Simulation summary

Calculations on the yttrium aluminum nitride YAl$_5$N$_6$ (P$\bar{3}$m1, No. 164) (on the lattice of YGa5N6) with r2SCAN meta-GGA yield a m$_e$* of 0.62 m₀. Calculations on the mercury zinc sulfide HgZn$_4$S$_5$ (I$\bar{4}$m2, No. 119) with DFT-LDA yield a Debye temperature Θ$_D$ from the average sound velocity of 302.4 K.